Calculated properties

NEt3 adsorbed on TiN(111), with a full layer of O in the places of the next N (associative (non-dissociative) adsorption at 1.08 nm⁻²) was studied in r2SCAN+rVV10 (remark: an idealized termination; a bond of the surface opens), where its Bader charge on the adsorbate (net, positive for electron loss) equals 0.18 e and its adsorption-induced work function change equals -2.63 eV.
the C(CC)CCHCHCHCH ring adsorbed on Ru(10-15) was studied in rev-vdW-DF2, where its Bader charge on the adsorbate (net) equals -1.28 e, its work function change upon adsorption at one adsorbate per 1.35 nm² equals -0.40 eV and its highest harmonic wavenumber of the adsorbate equals 3088 cm-1.
Within r2SCAN+rVV10, SiMe3(NEt2) adsorbed on amorphous Al2O3 with 7.2 OH per nm² (associative (non-dissociative) adsorption at 0.90 nm⁻²) (remark: one small patch, and a learned potential made the glass; the surface is metastable, as it has a lower form) is found to have a Bader charge on the adsorbate (net, positive for electron loss) of 0.07 e and an adsorption-induced change in vacuum level, ΔE_vac of -0.40 eV.
Within rev-vdW-DF2, Al(iPr-amd)(CH3) adsorbed on Co(0001) (iPr-amd: N,N'-diisopropylacetamidinate) is found to have a Bader charge on the adsorbate (net) of 0.60 e, a work function change upon adsorption at one adsorbate per 1.33 nm² of -1.20 eV and a highest harmonic wavenumber of the adsorbate of 3035 cm-1.